Calculated properties

* ordered TiCd0.75Hg0.25 [I4/mmm]: HSE06 hybrid DFT electronic density of states near the Fermi level (within about 0.2 eV) 0.431 states/eV per atom, degree of spin polarisation around EF 13.55 %, maximum local spin moment 1.205 μ_B
* Pb2HgSSe2 [Imm2]: vdW-DF3-opt2 electronic density of states near the Fermi level (within about 0.2 eV) 0.147 states/eV per atom
* SrCaZn [P4/nmm]: WC electronic density of states near the Fermi level (within about 0.2 eV) 1.212 states/eV per atom
* Zn4SnTe5 [R-3m]: r2SCAN meta-GGA electronic density of states near the Fermi level (within about 0.2 eV) 0.154 states/eV per atom
* Hf2TiSe3Te3 [P3m1], +4.5% uniaxial strain along [11-20]: r2SCAN+D3(BJ) electronic density of states near the Fermi level (within about 0.2 eV) 0.193 states/eV per atom, E(ε) − E(0) 14.09 meV/atom, uniaxial stress (+ tensile, − compressive) 3.754 GPa
* BaCu2Al [R-3m]: DFT-LDA electronic density of states near the Fermi level (within about 0.2 eV) 0.549 states/eV per atom, average Fermi velocity 5.476 10⁵ m/s
* Si5C [P3m1]: DFT (PBEsol) electronic density of states near the Fermi level (within about 0.2 eV) 0.141 states/eV per atom, intraband plasma frequency ωp (isotropic average) 1.999 eV, basal-plane Drude plasma energy ħω_p 2.220 eV, c-axis unscreened plasma energy 1.459 eV, (ρλ)_avg over directions 53.79 10⁻¹⁶ Ω m², in-plane ρλ product 44.53 10⁻¹⁶ Ω m²
* cubic ReO3 [Pm-3m], +0.5% uniaxial strain along [111]: LDA (VWN) electronic density of states near the Fermi level (within about 0.2 eV) 0.219 states/eV per atom, average Fermi velocity 8.715 10⁵ m/s
* Ti2Ru3PtAl2 [P4/mmm]: r2SCAN+SOC electronic density of states near the Fermi level (within about 0.2 eV) 0.225 states/eV per atom
* Sc6CuP2 [P-62m]: r2SCAN meta-GGA electronic density of states near the Fermi level (within about 0.2 eV) 0.610 states/eV per atom, degree of spin polarisation around EF 42.68 %, maximum local spin moment 0.651 μ_B
* Ga3AlP2Sb2 [P3m1], on the lattice of Ga3AlAs2Sb2: HSE06 hybrid DFT electronic density of states near the Fermi level (within about 0.2 eV) 0.017 states/eV per atom
* Zr3S4Te2 [P3m1], -3% biaxial strain in the (0001) plane: r2SCAN+D3(BJ) electronic density of states near the Fermi level (within about 0.2 eV) 0.258 states/eV per atom, E(ε) − E(0) 20.53 meV/atom, mean in-plane stress (negative in compression) -4.246 GPa
* Bi2Te3-type In2Te3, +1.5% uniaxial strain along [11-20]: TM electronic density of states near the Fermi level (within about 0.2 eV) 0.260 states/eV per atom
* Hf3S4Te2 [C2/m], -2% biaxial strain in the (100) plane: mBEEF electronic density of states near the Fermi level (within about 0.2 eV) 0.136 states/eV per atom
* Ag3Zn5 [Cmmm]: MVS electronic density of states near the Fermi level (within about 0.2 eV) 0.240 states/eV per atom
* Nb3Cu2Al [P4/mmm]: rSCAN electronic density of states near the Fermi level (within about 0.2 eV) 0.617 states/eV per atom